{"formula": "Mn4OF6(201)", "sg": "P42/nmc", "case": "top layer 3 F, then O, 3 F and 4 Mn", "xc": "r2SCAN+U", "offset of occupied surface levels above the VB edge [eV]": 0.13, "directionally averaged tensile surface stress [N/m]": 1.8}
{"formula": "La11Mn3C18(01-12)", "sg": "R-3", "case": "top layer LaC (out of La2C3), then LaC, C, LaC2 (out of La2C3) and C", "xc": "DFT (r2SCAN)", "offset of occupied surface levels above the VB edge [eV]": 0.17, "energy separation of unfilled surface states below the conduction-band bottom [eV]": 0.18, "directionally averaged tensile surface stress [N/m]": 0.2}
{"formula": "Sr3CaMn2O8(110)", "sg": "P4mm", "case": "top layer half a plane of O, then Sr3CaMn2O4", "xc": "r2SCAN+U", "offset of occupied surface levels above the VB edge [eV]": 0.44, "directionally averaged tensile surface stress [N/m]": 0.5}
{"formula": "BaMoO4", "sg": "I41/amd", "case": "(110) surface, ending in 2 O over BaMo", "xc": "DFT (r2SCAN)", "offset of occupied surface levels above the VB edge [eV]": 0.36, "directionally averaged tensile surface stress [N/m]": 0.7}
{"formula": "CaNb2O6", "sg": "Pbcn", "case": "(010) surface, ending in 2 O over 2 O and 2 O", "xc": "DFT (r2SCAN)", "offset of occupied surface levels above the VB edge [eV]": 0.19, "directionally averaged tensile surface stress [N/m]": 0.8}
{"formula": "Ca2NI(0001)", "sg": "P63/mmc", "case": "top layer half a plane of I, then Ca", "xc": "DFT (r2SCAN)", "offset of occupied surface levels above the VB edge [eV]": 0.13, "energy separation of unfilled surface states below the conduction-band bottom [eV]": 0.35, "directionally averaged tensile surface stress [N/m]": 0.9}
{"formula": "Mn2CrSbO6(101)", "sg": "P21/c", "case": "top layer O, then O, O and Mn2CrSb", "xc": "r2SCAN+U", "offset of occupied surface levels above the VB edge [eV]": 0.52, "energy separation of unfilled surface states below the conduction-band bottom [eV]": 0.69, "directionally averaged tensile surface stress [N/m]": -0.6}
{"formula": "calcite-type chromium borate(01-12)", "case": "top layer half a plane of BO, then O", "xc": "r2SCAN+U", "offset of occupied surface levels above the VB edge [eV]": 0.61, "energy separation of unfilled surface states below the conduction-band bottom [eV]": 0.65, "directionally averaged tensile surface stress [N/m]": 1.3}